{"compound": "RbY(TeO3)2", "space_group": "Pnma", "method": "DFT (r2SCAN)", "electron mass (along b) [m_e]": 1.1, "electron mass (along a) [m_e]": 1.8, "electron mass (along c) [m_e]": 3.6}
{"compound": "BaAgSF", "space_group": "P4/nmm", "method": "DFT (r2SCAN)", "bulk over shear modulus": 2.18, "longitudinal sound speed [km/s]": 4.01, "transverse sound speed [km/s]": 2.14, "mean sound speed [km/s]": 2.39, "Debye temperature [K]": 258, "minimum lattice thermal conductivity [W/(m K)]": 0.60}
{"compound": "LiPaTiO5", "space_group": "C2/c", "method": "r2SCAN+SOC", "valence spin splitting [meV]": 0.00, "valence spin splitting coefficient α [eV Å]": 0.00, "conduction spin splitting [meV]": 0.00, "conduction spin splitting coefficient α [eV Å]": 0.00}
{"compound": "RbTlCl3", "space_group": "R-3", "method": "r2SCAN+rVV10", "electron effective mass [m_e]": 0.58}